According to r2SCAN, indium phosphide (F-43m) (in compression along [110], other stresses relaxed) has a lateral strain normal to both the load axis and [001] at 12% axial compression of 0.4 %.